Q: What does DFT-PBEsol give for Ge1 Hf1 O8 Ti2 (space group No. 6)?
A: The theoretical minimum direct energy gap is 3.501 eV.